[r2SCAN] Pd2Pt5Al [Pbam]: number of electrons in occupied 4d states per Pd atom = 9.2, EF-referenced center of mass of the occupied Pd 4d partial DOS = -3.06 eV, number of electrons in occupied 5d states per Pt atom = 9.0, EF-referenced center of mass of the occupied Pt 5d partial DOS = -3.27 eV, number of electrons in occupied 3p states per Al atom = 2.1, EF-referenced center of mass of the occupied Al 3p partial DOS = -4.65 eV
[r2SCAN+rVV10] Rb2LaAcSe4 [P2/m, no. 10]: average volume of rubidium atoms by Bader partitioning = 29.5 Å^3, average volume of lanthanum atoms by Bader partitioning = 22.8 Å^3, average volume of actinium atoms by Bader partitioning = 26.1 Å^3, average volume of selenium atoms by Bader partitioning = 42.6 Å^3
[GW (G0W0@r2SCAN)] CaMg2S3 [P-3m1, no. 164]: calculated minimum direct band gap = 5.47 eV, quasiparticle weight at the valence band maximum = 0.79, renormalisation factor Z at the conduction-band minimum = 0.82
[r2SCAN] BaAu2Sn2 [P4/nmm, no. 129]: optical dielectric constant (real part, 633 nm) = -4.7, optical dielectric constant (imaginary part, 633 nm) = 14
[r2SCAN+rVV10] BaCdSbF [P4/nmm, no. 129]: Vzz at the Ba nucleus = 7.01 ×10²¹ V/m², ηQ(Ba) = 0.00, Ba NQCC (absolute value) = 40.0 MHz, highest-frequency Ba NQR line = 20.0 MHz, Vzz at the Cd nucleus = -2.71 ×10²¹ V/m², ηQ(Cd) = 0.00
[r2SCAN+U shifted to the HSE06 gap] MgTaMoO6 [P4_2nm, no. 102]: calculated blueshift of the absorption onset from the bandgap = 0.24 eV, direct absorption edge (α = 10 μm⁻¹) = 3.41 eV, α at 589 nm (direct transitions only) = 2.0 per μm, ideal solar cell efficiency for a 0.5 μm thick absorber with direct absorption only = 17.3 %
[r2SCAN] Dy7Co4InGe12 [P4/m, no. 83]: optical reflectivity R at 450 nm = 48 %, optical reflectivity R at 550 nm = 52 %, optical reflectivity R at 633 nm = 51 %, optical reflectivity R at 650 nm = 51 %
[r2SCAN+rVV10 shifted to the HSE06 gap] Li2TlPSe4 [I-42m]: long-wavelength refractive index = 2.55, high-frequency dielectric constant = 6.51, refractive index at a wavelength of 589 nm = 2.82, static electronic birefringence = 0.054, Δn at 589 nm = 0.045, direct absorption edge (α = 1 μm⁻¹) = 2.31 eV
[r2SCAN+rVV10] cubic antiperovskite Sr3GeO: average partial charge on strontium by Bader partitioning = 1.34 e, average partial charge on germanium by Bader partitioning = -2.46 e, average partial charge on oxygen by Bader partitioning = -1.55 e
[r2SCAN+rVV10] FrGdHgSe3 [Cmcm]: centroid of the occupied Se 4p PDOS (E_VBM = 0) = -1.67 eV
[r2SCAN] HfNi5P [P4/mmm, no. 123]: Ni–P nearest-neighbor distance = 2.24 angstrom, Hf–Ni nearest-neighbor distance = 2.59 angstrom
[r2SCAN+rVV10] Ba4Sn2Bi5 [P2/m, no. 10]: shortest Sn–Sn distance = 2.85 angstrom, Sn–Bi nearest-neighbor distance = 3.05 angstrom, shortest Bi–Bi distance = 3.26 angstrom, Ba–Bi nearest-neighbor distance = 3.55 angstrom